Computed values

## ordered Hf0.25Zr0.75S0.25Te1.75 [No. 156], P = 1.5 GPa
LDA results
DOS near E_F (about ±0.4 eV): 0.342 states/eV per atom

## palladium copper tin antimonide (Pd3CuSn2Sb6) [No. 148]
GGA-PBEsol results
DOS near E_F (about ±0.4 eV): 0.478 states/eV per atom